First-principles data

HSE06 predicts that tin at the hafnium position adjacent to sulfur at the oxygen position in monoclinic hafnium oxide (charge +1, spin 1/2, on the O site with 3 Hf at a mean 2.08 Å, about C1 symmetry, nucleus: O with 2 Hf at 2.08 to 2.09 Å, 1 Sn at 2.22 Å and 1 S at 2.37 Å, 2.37 Å from the atom with the most spin) (remark: this charge is never the stable one) has an isotropic ¹⁷O hyperfine coupling a of -58.4 MHz, an axial ¹⁷O hyperfine coupling b (A∥ = a + 2b) of -58.5 MHz, a quadrupole coupling eQVzz/h of ¹⁷O of -4.59 MHz, a field-gradient asymmetry η of 0.19, a net spin on the atom (in its Voronoi cell) of 0.350 electrons and a net s spin on the atom (in its PAW sphere) of 0.009 electrons.
r2SCAN on HSE06 geometries gives titanium at the zirconium position adjacent to lanthanum at the zirconium position in baddeleyite (zirconia) (charge 0, spin 1/2, about C1 symmetry, nucleus: O with 3 Zr at 2.05 to 2.18 Å, 2.71 Å from the atom with the most spin) (remark: a lower, rearranged state exists; in a test radical the isotropic part was over 25% off the all-electron value) an isotropic ¹⁷O hyperfine coupling a of -4.39 MHz and an axial ¹⁷O hyperfine coupling b (A∥ = a + 2b) of -4.49 MHz.
DD-PBE0 on HSE06 geometries gives an oxygen monovacancy adjacent to gallium at the aluminum position in theta-alumina in #12 (charge -1, spin 1/2, on the Al site with 4 O at a mean 1.77 Å and the O site with 3 Al at a mean 1.79 Å, about C1 symmetry, nucleus: O with 3 Al at 1.75 to 1.89 Å, 1.89 Å from the atom with the most spin) an isotropic ¹⁷O hyperfine coupling a of -54.6 MHz, an axial ¹⁷O hyperfine coupling b (A∥ = a + 2b) of -6.73 MHz, a quadrupole coupling eQVzz/h of ¹⁷O of 2.74 MHz and a net spin on the atom (in its Voronoi cell) of 0.054 electrons.
r2SCAN on HSE06 geometries predicts that an oxygen monovacancy adjacent to yttrium at the hafnium position in HZO (HfZrO4) in #7 (polar orthorhombic phase, Hf and Zr in alternate (001) planes, charge 0, spin 1/2, on the O site with 2 Hf and 1 Zr at a mean 2.11 Å, about C1 symmetry, nucleus: O with 1 Hf at 2.00 Å, 1 Zr at 2.12 Å and 1 Y at 2.24 Å, 3.17 Å from the atom with the most spin) (remark: in a test radical the isotropic part was over 25% off the all-electron value) has an isotropic ¹⁷O hyperfine coupling a of -9.03 MHz and an axial ¹⁷O hyperfine coupling b (A∥ = a + 2b) of -2.30 MHz.
HSE06 predicts that Hf on Si's site next to N on O's site in alpha-quartz SiO2 in P3221 (charge +2, spin 1/2, about C1 symmetry, nucleus: O with 1 Si at 1.63 Å and 1 Hf at 1.91 Å, 2.74 Å from the atom with the most spin) has an isotropic ¹⁷O hyperfine coupling a of -5.79 MHz, an axial ¹⁷O hyperfine coupling b (A∥ = a + 2b) of -3.19 MHz, a quadrupole coupling eQVzz/h of ¹⁷O of -3.09 MHz, a field-gradient asymmetry η of 0.54, a net spin on the atom (in its Voronoi cell) of 0.020 electrons and a net s spin on the atom (in its PAW sphere) of 0.001 electrons.
PBEsol on HSE06 geometries predicts that titanium at the magnesium position adjacent to sodium at the magnesium position in magnesium oxide (MgO) (charge 0, spin 1/2, about Cs symmetry, nucleus: O with 1 Ti at 2.10 Å and 5 Mg at 2.12 to 2.13 Å, 2.1 Å from the atom with the most spin, mean of 2 alike) has an isotropic ¹⁷O hyperfine coupling a of 2.09 MHz, an axial ¹⁷O hyperfine coupling b (A∥ = a + 2b) of -4.30 MHz, a quadrupole coupling eQVzz/h of ¹⁷O of 0.86 MHz and a net spin on the atom (in its Voronoi cell) of 0.032 electrons.